DFT results

crystal & symmetry & case & theory & density of states within about 0.4 eV of the Fermi level [states/eV per atom] \\
\hline
Nb2Pd & Fmmm & Ti substituting for Nb, 1 in 18 & DFT (r2SCAN) & 0.760 \\
V7Rh & Im-3m & Ru substituting for Rh, 1 in 4 & DFT (r2SCAN) & 1.216 \\